Q: What does r²SCAN+rVV10 with HSE06 band edges give for H in an interstitial position (H_{i}) in ordered CuIn0.5Al0.5Te2 [I-4]?
A: The ε(+1/-1) − Ev is 0.51 eV and the Ec − ε(+1/-1) is 1.04 eV.

Task: estimate the HSE06 result for the CsCl-type cesium iodide(100) surface (half a layer of Cs termination above I, from the bulk band edges).
Answer: CBM depth below vacuum -0.89 eV
Measurements on CsI (Pm-3m) find an electron affinity of 0.1 eV.

Q: What does HSE06 give for a substitutional Mg impurity at the Zn site next to a substitutional W impurity at the In site (Mg_{Zn}–W_{In}) in IGZO [P2/m] (alloy in an ordered configuration) (remark: shallow levels aren't counted)?
A: The most negative thermodynamically stable charge state is 1 e.

Task: estimate the r²SCAN+rVV10 with HSE06 band edges result for a substitutional Mg impurity at the Na site (Mg_{Na}) in SnNa2K3P3 [Cmce] (8d site (0.24, 0, 0)) (remark: further charges may be stable).
Answer: number of singly occupied orbitals in the +1 charge state 0.00 and number of singly occupied orbitals in the 0 charge state 1

Task: estimate the r2SCAN result for the Sn3Ca3Sr4N2(010) surface [Cmmm] (Sn termination above Sr).
Answer: vertical relaxation of surface tin (negative towards the centre of the slab) -0.59 angstrom

Task: estimate the r2SCAN result for the (100) surface of rock-salt GaN [Fm-3m] (ending in GaN over GaN).
Answer: E_surf 1.10 J/m2

Task: estimate the r2SCAN result for the Pb2AlZr5(101) surface [I4/mcm] (Zr termination above Pb).
Answer: vertical relaxation of surface zirconium (negative towards the centre of the slab) -0.34 angstrom

Q: What does r2SCAN give for the aluminum vanadate(112) surface [I-4] (half a layer of O termination above 2 O and AlV and, on the other side, half a layer of O termination above AlV)?
A: The mean surface excess energy per unit area is 0.84 J/m2, the energy of filled surface states above the top of the valence band is 0.55 eV and the average tensile surface stress (τ11 + τ22)/2 is -0.2 N/m.

Q: What does r²SCAN+rVV10 give for the Bi3PS3(001) surface [P21/m] (S termination above Bi2P, from the bulk band edges)?
A: The ionization potential is 4.60 eV.

Task: estimate the r2SCAN result for the PtNi7Si8(-111) surface [P-1] (2 Si termination above NiPt).
Answer: work function 4.67 eV

Task: estimate the r²SCAN with HSE06 band edges result for a missing O atom (v_{O}) in Ge2ON2 [Cmc21] (in equilibrium with the competing phases the host would decompose into).
Answer: formation energy in the +2 charge state with the Fermi level at the valence band maximum -1.48 eV, formation energy in the +1 charge state with the Fermi level at the valence band maximum -0.06 eV, formation energy in the 0 charge state with the Fermi level at the valence band maximum 0.69 eV, formation energy in the -1 charge state with the Fermi level at the valence band maximum 4.95 eV and formation energy in the -2 charge state with the Fermi level at the valence band maximum 9.66 eV

Task: estimate the r2SCAN result for a neutral missing Sr atom (v_{Sr}) in ZrSr6O8 [Fm-3m] (Sr-rich).
Answer: formation energy before geometry optimization 9.39 eV and change in net magnetisation 1.9 Bohr magnetons

Q: What does r²SCAN+rVV10 give for the C4H8CuN4O8(11-1) surface [C2/c] (O (out of HO3) termination above N, H, O, HO2 (out of HO3) and H)?
A: The site-projected magnetic moment of the outermost Cu atoms is 0.69 Bohr magnetons.

Task: estimate the r²SCAN with HSE06 band edges result for a substitutional Mn impurity at the Cu site (Mn_{Cu}) in TiCuNaS3 [Pnma] (remark: further charges may be stable).
Answer: number of singly occupied orbitals in the +1 charge state 5 and number of singly occupied orbitals in the 0 charge state 4

Q: What does r²SCAN+U give for the CoCaTe2O8(010) surface [Cmmm] (2 O termination above CaCoTe2O4)?
A: The site-projected magnetic moment of the outermost Co atoms is 2.58 Bohr magnetons.

Task: estimate the HSE06 result for a substitutional La impurity at the Ba site (La_{Ba}) in In2BaO4 [P21/m].
Answer: ε(+1/0) − Ev 3.67 eV and Ec − ε(+1/0) 0.03 eV

Q: What does PBE0 give for Ca on Hf's site next to N on O's site in monoclinic HfO2 [P21/c] (remark: the host may rearrange around Ca_Hf–N_O(+4); Ca_Hf–N_O(+4) may not be converged; the host may rearrange around Ca_Hf(0))?
A: The Eb (positive if bound) for Ca_{Hf}⁰ + N_{O}⁺⁴ -> (Ca_{Hf}–N_{O})⁺⁴ is 1.85 eV.

Q: What does r2SCAN give for the B2 PdSc(110) surface (PdSc termination above PdSc)?
A: The E_surf is 1.28 J/m2.

Task: estimate the r²SCAN+rVV10 result for the HgAg2SiTe4(001) surface [I-42m] (half a layer of Ag termination above 2 Te, from the bulk band edges).
Answer: ionization potential 4.75 eV

Q: What does HSE06 give for V on Bi's site in Sr2BiV3O11 [P-1]?
A: The ε(+2/+1) − Ev is 1.06 eV, the Ec − ε(+2/+1) is 2.98 eV, the ε(+1/0) − Ev is 1.82 eV, the Ec − ε(+1/0) is 2.23 eV, the ε(0/-1) − Ev is 3.48 eV and the Ec − ε(0/-1) is 0.56 eV.

Task: estimate the r²SCAN with HSE06 band edges result for N on S's site in MgS [R3m] (site 3a at 0 0 0.08).
Answer: number of singly occupied orbitals in the +3 charge state 0.00, number of singly occupied orbitals in the +2 charge state 1, number of singly occupied orbitals in the +1 charge state 0.00, number of singly occupied orbitals in the 0 charge state 1 and number of singly occupied orbitals in the -1 charge state 0.00

Task: estimate the r2SCAN result for the ordered Hg0.25Zn0.75S(100) surface [Pmn21] (S termination above 2 Zn, from the bulk band edges).
Answer: ionization potential 6.17 eV

Task: estimate the r²SCAN with HSE06 band edges result for an Al-on-Ga antisite defect (Al_{Ga}) in CuAu-ordered Ga0.5Al0.5N (at the chemical potential limit most favorable to the defect).
Answer: formation energy for EF in the middle of the band gap -0.03 eV

Task: estimate the r²SCAN with HSE06 band edges result for a missing In atom (v_{In}) in delafossite copper indium oxide (at the chemical potential limit most favorable to the defect) (remark: further charges may be stable).
Answer: formation energy for EF in the middle of the band gap 4.11 eV